{"compound": "a-InGaZnO₄ (6.9 OH/nm²)", "system": "band of the O-C stretch of CH bonded to two C and O (mixed with the C-C stretch of CH3 bonded to C; one mode per cell) at the reacting site after the step O-AlMe(OiPr)* + H2O → O-Al(OH)(OiPr)* + CH4 (earlier: AlMe2(OiPr) monomer binds at O-H and loses Me as CH4), 1.2 nm² cell", "method": "r²SCAN+rVV10", "remark": "such values missed their lab check in r2SCAN+rVV10; one small patch, and a learned potential made the glass; the product may have lower forms", "harmonic normal-mode frequency [cm^-1]": 954}
{"compound": "NH₂/H-terminated AlN(101̄0) (one NH₂ on each surface Al, one H on each surface N)", "system": "band of the rock of NH2 bonded to Al (mixed with the Al-N stretch of NH2 bonded to Al; 2 modes per cell) at the reacting site after the step N-H* + MoO2Cl2 → N-MoO2Cl* + HCl, 0.9 nm² cell", "method": "rev-vdW-DF2", "remark": "the product may have lower forms", "intensity-weighted mean harmonic frequency [cm^-1]": 741}